ThIrSi3 (space group I4mm, no. 107), neutral silicon antisite on the iridium site (Si_Ir), biaxial ε_∥ = -2%, (001) plane in the ordered lattice's basis, cell size 25 atoms, μ_i at pure-element values by GGA-PBEsol -> defect formation energy 3.8 eV
CrHfCN (space group Cm, no. 8), neutral nitrogen monovacancy (V_N), 32-atom cell, chemical potentials of the pure elements by MACE-MPA-0 (machine-learned potential) -> defect formation energy 1.8 eV
Pt9Zn2In (space group P4/mmm, no. 123), neutral platinum monovacancy (V_Pt) (site 2 of 4), 24-atom cell, chemical potentials of the pure elements by PET-OMat-S (machine-learned potential) -> defect formation energy 1.1 eV
Y8Si5As (space group I-4, no. 82), neutral silicon monovacancy (V_Si) (site 1 of 2), 28-atom cell, chemical potentials of the pure elements by HSE (remark: doubtful: it includes the strain energy of another functional's geometry) -> defect formation energy 2.8 eV
CdZn3Se2Te2 (space group Pmm2), neutral Zn vacancy (next to 4 Te), 32-atom cell, from the pure elements by SevenNet-0 (machine-learned potential) -> defect formation energy 1.5 eV
Ba6Bi3O2 (space group I4/mmm), neutral O interstitial, 33-atom cell, from the pure elements by r²SCAN -> defect formation energy -2.1 eV
ZrNbGe2Sb2 (space group P4mm), neutral C interstitial, 24-atom cell, from the pure elements by rev-vdW-DF2 -> defect formation energy 2.2 eV
V2Pt3Se5Te5 (space group P1, no. 1), neutral platinum monovacancy (v_Pt) (site 1 of 3), 30-atom cell, chemical potentials of the pure elements by r2SCAN+rVV10 (remark: doubtful: it includes the strain energy of another functional's geometry) -> defect formation energy 1.9 eV
Ga7AlSe5S3 (space group P3m1), neutral S-on-Se antisite (site 5 of 5), 48-atom cell, from the pure elements by rVV10 -> defect formation energy -0.4 eV
TiMo2TaS8 (space group P-6m2, no. 187), neutral molybdenum monovacancy (V_Mo), 36-atom cell, chemical potentials of the pure elements by BEEF-vdW (remark: doubtful: it includes the strain energy of another functional's geometry) -> defect formation energy 5.6 eV
Na4CdAs2 (space group R-3m, no. 166), neutral sodium monovacancy (V_Na) (9-fold site), 28-atom cell, chemical potentials of the pure elements by DFT-LDA (remark: doubtful: it includes the strain energy of another functional's geometry) -> defect formation energy 1.8 eV
Zr4Co7Ge6 (space group Im-3m, no. 229), neutral germanium monovacancy (V_Ge), 34-atom cell, chemical potentials of the pure elements by r2SCAN+rVV10 (remark: doubtful: it includes the strain energy of another functional's geometry) -> defect formation energy 3.2 eV
La2RuZn3 (space group R-3m, no. 166), neutral zinc monovacancy (V_Zn), 24-atom cell, chemical potentials of the pure elements by BEEF-vdW (remark: doubtful: it includes the strain energy of another functional's geometry) -> defect formation energy 1.4 eV
rutile IrO2, neutral hydrogen interstitial defect (H_i), 24-atom simulation cell, Ir-rich chemical potentials by GGA-PBEsol -> defect formation energy 0.1 eV
YLuSc2O6 (space group R3, no. 146), neutral yttrium monovacancy (V_Y), 40-atom cell, chemical potentials of the pure elements by r2SCAN+D3(BJ) -> defect formation energy 14.1 eV
Mg2In9Ga (space group P4/mmm, no. 123), neutral indium monovacancy (V_In) (site 3 of 4), 24-atom cell, chemical potentials of the pure elements by mBEEF (remark: doubtful: it includes the strain energy of another functional's geometry) -> defect formation energy 0.4 eV
ZnAl2Se4 (space group P-42m), neutral Al vacancy, 56-atom cell, from the pure elements by HSE (remark: doubtful: it includes the strain energy of another functional's geometry) -> defect formation energy 4.6 eV
La6CoZn2 (space group P-62m), neutral Co interstitial, 27-atom cell, from the pure elements by BEEF-vdW (remark: doubtful: it includes the strain energy of another functional's geometry) -> defect formation energy 0.4 eV
CaY2In9 (space group P4/mmm, no. 123), neutral indium monovacancy (V_In) (site 2 of 4), 24-atom cell, chemical potentials of the pure elements by r²SCAN (remark: doubtful) -> defect formation energy 1.1 eV
Zr3CN (space group R3m), neutral Zr vacancy (next to 3 C and 3 N), 35-atom cell, from the pure elements by r²SCAN -> defect formation energy 5.5 eV
CdHg4Zn3Te8 (space group Cmm2, no. 35), neutral zinc antisite on the mercury site (Zn_Hg) (site 1 of 3), 32-atom cell, chemical potentials of the pure elements by MACE-MPA-0 (machine-learned potential) -> defect formation energy -0.6 eV
CaFeSbO5 (space group C2/c, no. 15), neutral xenon interstitial defect (Xe_i), 32-atom cell, chemical potentials of the pure elements by r²SCAN -> defect formation energy 5.4 eV
RbCuF3 (space group P4/mbm), neutral F vacancy (6-fold site), 30-atom cell, from the pure elements by HSE (remark: doubtful: it includes the strain energy of another functional's geometry) -> defect formation energy 2.7 eV
Hf2MnRh (space group P4/mmm, no. 123), neutral manganese antisite on the rhodium site (Mn_Rh), 32-atom cell, chemical potentials of the pure elements by r2SCAN+rVV10 -> defect formation energy 2.3 eV
In2Al3P5 (space group Cm, no. 8), neutral phosphorus monovacancy (V_P) (site 3 of 5), 30-atom cell, chemical potentials of the pure elements by GGA-PBEsol (remark: doubtful) -> defect formation energy 2.7 eV
CsZnAs (space group P-6m2, no. 187), neutral cesium monovacancy (V_Cs), 36-atom cell, chemical potentials of the pure elements by GGA-PBEsol (remark: doubtful) -> defect formation energy 1.6 eV
In7As5Sb2 (space group I-4m2, no. 119), neutral arsenic antisite on the antimony site (As_Sb), 28-atom cell, chemical potentials of the pure elements by r²SCAN -> defect formation energy -0.4 eV
ScHfPtPd (space group F-43m), neutral Sc-on-Hf antisite, 32-atom cell, from the pure elements by GGA-PBEsol (remark: doubtful) -> defect formation energy -0.6 eV
Ta3Mo (space group P-1, no. 2), neutral tantalum antisite on the molybdenum site (Ta_Mo), 32-atom simulation cell, Ta-rich chemical potentials by HSE (remark: doubtful: it includes the strain energy of another functional's geometry) -> defect formation energy -0.1 eV
BaLaAuTe3 (space group Cmcm, no. 63), neutral gold monovacancy (V_Au), 36-atom cell, chemical potentials of the pure elements by GGA-PBEsol -> defect formation energy 0.9 eV
InGa3Al3Sb7 (space group Imm2, no. 44), neutral gallium interstitial (Ga_i), 28-atom cell, chemical potentials of the pure elements by PET-OMAD-S (machine-learned potential) -> defect formation energy 1.0 eV
YNi4Zn8 (space group C2/m, no. 12), neutral zinc antisite on the nickel site (Zn_Ni), 26-atom cell, chemical potentials of the pure elements by r2SCAN+rVV10 (remark: doubtful: it includes the strain energy of another functional's geometry) -> defect formation energy 0.2 eV